Simulation summary

formula, system, functional, "1D u_rms (Cu, 0 K, HSE06) [Å]", "1D u_rms (Cu, 298 K, HSE06) [Å]"
tetragonal Cu₂S, element: Cu, harmonic phonons in HSE06 (as a correction to r²SCAN's), 0.0556, 0.139